First-principles data

Compound, Space group, System, Method, Result
ordered Zr0.5Ti0.5V2Mo3, C2/m, -, mBEEF, density of states within about 0.4 eV of the Fermi level 1.033 states/eV per atom
LaNNi2P, Cmcm, -, SOGGA11, density of states within about 0.4 eV of the Fermi level 0.710 states/eV per atom
ordered Mo0.5W1.5N, Pmm2, -, HSE06, density of states within about 0.4 eV of the Fermi level 0.269 states/eV per atom; highest zone-centre vibration of the computed cell 615.4 cm⁻¹; energy of mixing from Mo2N and W2N in the Pmmn structure 1.264 meV/atom
Ca2SrMg, Cmmm, -, r2SCAN, density of states within about 0.4 eV of the Fermi level 1.017 states/eV per atom; highest zone-centre vibration of the computed cell 192.2 cm⁻¹
Al2In4NSb5, Pm, -, PBEsol, density of states within about 0.4 eV of the Fermi level 0.175 states/eV per atom
Re2TiV9, Cmmm, -, LDA, density of states within about 0.4 eV of the Fermi level 1.245 states/eV per atom
ordered Ti2BiSb2.5As0.5, Amm2, +2.4% (010) biaxial strain, PBEsol, "density of states within about 0.4 eV of the Fermi level 0.480 states/eV per atom; energy relative to the unstrained cell 13.84 meV/atom; mean in-plane stress, positive in tension 4.154 GPa"
rock-salt InN, Fm-3m, -, rev-vdW-DF2, density of states within about 0.4 eV of the Fermi level 0.190 states/eV per atom
LaCo2PtAl2, Cccm, -, r2SCAN, density of states within about 0.4 eV of the Fermi level 0.761 states/eV per atom; shear modulus (Hill average) 76.82 GPa; Young's modulus (Hill average) 194.8 GPa; highest zone-centre vibration of the computed cell 401.5 cm⁻¹; Poisson's ratio (Hill average) 0.268; longitudinal speed of sound in a polycrystal 5.301 km/s
GaGeInTe3, C2, -, WC, density of states within about 0.4 eV of the Fermi level 0.401 states/eV per atom
AlB4Sc, P6/mmm, "m/n superlattice, m = 1, n = 1", r2SCAN+D3(BJ), "density of states within about 0.4 eV of the Fermi level 0.175 states/eV per atom; Drude plasma energy (mean over directions) 5.925 eV; Drude plasma energy (in the basal plane) 5.159 eV; Drude plasma energy (along c) 7.216 eV; resistivity times mean free path, ρλ (mean over directions) 11.86 10⁻¹⁶ Ω m²; resistivity times mean free path, ρλ (in the basal plane) 15.61 10⁻¹⁶ Ω m²"
N2SnTi3, P63/mmc, -, r2SCAN, density of states within about 0.4 eV of the Fermi level 0.532 states/eV per atom